ZrTi4N in C2/c, interstitial He by DFT-r2SCAN -> binding energy of a single interstitial He atom -2.53 eV, ΔV_rel(He_i) 5.6 Å3, ΔM_tot of the cell on adding one He atom 0.00 Bohr magnetons
antiperovskite Sc3InN in Pm-3m, cubic, He_i center by DFT-r2SCAN -> binding energy of a single interstitial He atom -2.77 eV, ΔV_rel(He_i) 6.5 Å3, ΔM_tot of the cell on adding one He atom 0.00 Bohr magnetons
La2MgVO6 in R-3, rhombohedral, He_i center by DFT-r2SCAN (remark: in a cell of 20 atoms) -> binding energy of a single interstitial He atom -1.84 eV, ΔV_rel(He_i) 7.9 Å3
TiP-type HfAs in P63/mmc, interstitial He by DFT-r2SCAN (remark: in a cell of 24 atoms) -> binding energy of a single interstitial He atom -2.31 eV, ΔV_rel(He_i) 6.1 Å3
HfZr4O in C2/c, interstitial He by DFT-r2SCAN -> binding energy of a single interstitial He atom -2.43 eV, ΔV_rel(He_i) 6.3 Å3, ΔM_tot of the cell on adding one He atom 0.00 Bohr magnetons
ZrNbAl6 in P4/mmm, tetragonal, He_i center by DFT-r2SCAN -> binding energy of a single interstitial He atom -3.47 eV, ΔV_rel(He_i) 9.2 Å3, ΔM_tot of the cell on adding one He atom 0.00 Bohr magnetons
Mg3MnTe4 in P-4m2, interstitial He by DFT-r2SCAN -> binding energy of a single interstitial He atom -0.35 eV, ΔV_rel(He_i) 3.8 Å3, ΔM_tot of the cell on adding one He atom 0.00 Bohr magnetons
ordered W0.25Mo0.75 in Fm-3m, cubic, He_i center by DFT-r2SCAN (remark: sensitive to the k-mesh) -> binding energy of a single interstitial He atom -5.61 eV
CaRu2B2 in I4/mmm, tetragonal, He_i center by DFT-r2SCAN -> binding energy of a single interstitial He atom -1.27 eV, ΔV_rel(He_i) 7.1 Å3, ΔM_tot of the cell on adding one He atom 0.00 Bohr magnetons
Ba4Nb2O9 in P63/m, hexagonal, He_i center by DFT-r2SCAN -> binding energy of a single interstitial He atom -0.31 eV, ΔV_rel(He_i) 3.0 Å3, ΔM_tot of the cell on adding one He atom 0.00 Bohr magnetons
MoPd12 in Im-3, interstitial He by DFT-r2SCAN (remark: with a doubt in its output) -> binding energy of a single interstitial He atom -2.51 eV
Zr3NbC4 in R-3m, interstitial He by revTPSS -> binding energy of a single interstitial He atom -4.31 eV, ΔV_rel(He_i) 4.9 Å3, ΔM_tot of the cell on adding one He atom 0.00 Bohr magnetons
MnFe7 in I4/mmm, tetragonal, He_i center by DFT-r2SCAN -> binding energy of a single interstitial He atom -3.77 eV, ΔV_rel(He_i) 7.4 Å3, ΔM_tot of the cell on adding one He atom 0.42 Bohr magnetons
Ti5P3 in Pnma, orthorhombic, He_i center by DFT-r2SCAN -> binding energy of a single interstitial He atom -3.11 eV, ΔV_rel(He_i) 7.2 Å3, ΔM_tot of the cell on adding one He atom 0.00 Bohr magnetons
Hf5Al3N in P63/mcm, hexagonal, He_i center by DFT-r2SCAN -> binding energy of a single interstitial He atom -2.67 eV, ΔV_rel(He_i) 4.7 Å3, ΔM_tot of the cell on adding one He atom 0.00 Bohr magnetons
epsilon-Ag3Sn in Pmmn, interstitial He by DFT-r2SCAN -> binding energy of a single interstitial He atom -2.46 eV, ΔV_rel(He_i) 19.0 Å3, ΔM_tot of the cell on adding one He atom 0.00 Bohr magnetons